DFT (r2SCAN) run on orthorhombic BaSb2O6 in Fddd finished: dNN(Sb–O) = 1.99 angstrom, dNN(Ba–O) = 2.60 angstrom
DFT (r2SCAN) run on Nb2RhIr3 in Cmmm finished: dNN(Nb–Ir) = 2.69 angstrom, dNN(Nb–Rh) = 2.72 angstrom
r²SCAN+rVV10 run on RbKIn2Cl8 in I-4 finished: dNN(In–Cl) = 2.38 angstrom, dNN(K–Cl) = 3.20 angstrom, dNN(Rb–Cl) = 3.26 angstrom
DFT (r2SCAN) run on tetragonal YPd2As2 in P4/nmm finished: dNN(Pd–As) = 2.41 angstrom, dNN(Y–As) = 3.11 angstrom
r²SCAN+rVV10 run on C7H9NO in Pc finished: dNN(H–O) = 1.00 angstrom, dNN(H–N) = 1.01 angstrom, dNN(C–H) = 1.08 angstrom, dNN(C–O) = 1.35 angstrom, dNN(C–C) = 1.39 angstrom
DFT (r2SCAN) run on Sr2Pd3CuSi4 in P-4m2 finished: dNN(Cu–Si) = 2.46 angstrom, dNN(Pd–Si) = 2.46 angstrom, dNN(Sr–Pd) = 3.27 angstrom
DFT (r2SCAN) run on tetragonal Y2Ga9Al in P4/mmm finished: dNN(Ga–Al) = 2.79 angstrom, dNN(Ga–Ga) = 2.79 angstrom, dNN(Y–Ga) = 3.01 angstrom
DFT (r2SCAN) run on monoclinic Y2Sc3Pt4 in P21/c finished: dNN(Sc–Pt) = 2.70 angstrom, dNN(Y–Pt) = 2.90 angstrom
DFT (r2SCAN) run on Sr4Pd5As5 in Cmcm finished: dNN(Pd–As) = 2.44 angstrom, dNN(Sr–Pd) = 3.26 angstrom, dNN(Sr–As) = 3.28 angstrom
r²SCAN+rVV10 run on rhombohedral SrSn3Br8 in R-3m finished: dNN(Sn–Br) = 2.99 angstrom, dNN(Sr–Br) = 3.04 angstrom
DFT (r2SCAN) run on monoclinic LaCl2F in C2/c finished: dNN(La–F) = 2.30 angstrom, dNN(La–Cl) = 2.95 angstrom
DFT (r2SCAN) run on orthorhombic Ni3Cu2Ga in Cmmm finished: dNN(Ni–Cu) = 2.45 angstrom, dNN(Ni–Ga) = 2.46 angstrom
r²SCAN+rVV10 run on tetragonal Sr4GaP4 in P42/nmc finished: dNN(Ga–P) = 2.40 angstrom, dNN(Sr–Ga) = 3.07 angstrom
r²SCAN+U run on tetragonal Mg30ZnFeO32 in P4/mmm finished: dNN(Mg–O) = 2.05 angstrom, dNN(Fe–O) = 2.08 angstrom, dNN(Zn–O) = 2.13 angstrom
DFT (r2SCAN) run on orthorhombic SrNi in Cmcm finished: dNN(Ni–Ni) = 2.26 angstrom, dNN(Sr–Ni) = 3.00 angstrom
DFT (r2SCAN) run on tetragonal Sr2CoScPO3 in P4/nmm finished: dNN(Sc–O) = 1.99 angstrom, dNN(Co–P) = 2.25 angstrom, dNN(Sr–O) = 2.42 angstrom
r²SCAN+U run on Rb2NaUCl6 in P21/c finished: dNN(U–Cl) = 2.76 angstrom, dNN(Na–Cl) = 2.77 angstrom, dNN(Rb–Cl) = 3.31 angstrom
DFT (r2SCAN) run on tetragonal BaScMgPt2 in I-4m2 finished: dNN(Mg–Pt) = 2.72 angstrom, dNN(Sc–Pt) = 2.72 angstrom, dNN(Ba–Pt) = 3.43 angstrom
r²SCAN+rVV10 run on RbAmPS4 in P21/m finished: dNN(P–S) = 2.03 angstrom, dNN(Am–S) = 2.93 angstrom, dNN(Rb–S) = 3.38 angstrom
r²SCAN+rVV10 run on tetragonal Cs2TiIBr5 in I4mm finished: dNN(Ti–Br) = 2.51 angstrom, dNN(Ti–I) = 2.78 angstrom, dNN(Cs–Br) = 3.80 angstrom
DFT (r2SCAN) run on tetragonal Ti2RhPd in P4/mmm finished: dNN(Ti–Rh) = 2.68 angstrom, dNN(Ti–Pd) = 2.80 angstrom
DFT (r2SCAN) run on orthorhombic Hf2TaRh5 in Pbam finished: dNN(Ta–Rh) = 2.60 angstrom, dNN(Hf–Rh) = 2.70 angstrom
DFT (r2SCAN) run on rhombohedral GdNi12B6 in R-3m finished: dNN(Ni–B) = 2.02 angstrom, dNN(Gd–Ni) = 3.05 angstrom
DFT (r2SCAN) run on orthorhombic MnFe6Co5 in Cmmm finished: dNN(Fe–Co) = 2.43 angstrom, dNN(Mn–Fe) = 2.49 angstrom